DFT results

| crystal | system | theory | remark | energy relative to the start at s = 2.3 Å [meV per 5-atom cell] | energy relative to the start at s = 2.62 Å [meV per 5-atom cell] | energy relative to the start at s = 2.94 Å [meV per 5-atom cell] | energy relative to the start at s = 3.26 Å [meV per 5-atom cell] | energy relative to the start at s = 3.58 Å [meV per 5-atom cell] | energy relative to the start at s = 3.92 Å [meV per 5-atom cell] |
|---|---|---|---|---|---|---|---|---|---|
| Ga2S3 analogue of monolayer α-In2Se3 | at -1% biaxial strain, uniform polarization reversal at fixed lattice, starting with the fourfold metal below and sixfold above, s is the path length over all atoms | r2SCAN+rVV10 | not checked against measurements | 105.0 | 89.5 | 62.5 | 31.9 | 8.8 | 0 |